crystal, symmetry, system, theory, density of states within about 0.4 eV of the Fermi energy [states/eV per atom], ΔE vs. the undeformed cell [meV/atom], "average in-plane normal stress (+ tensile, − compressive) [GPa]"
ReSnTeS2Se, Cm, "(010) biaxial strain, ε = -3%", DFT-PBEsol, 0.415, 12.05, -2.944